Si: silicon with 2 P added and 1 Si removed, structure 8bf4fe | PBEsol | energy relative to the starting structure 0.05 eV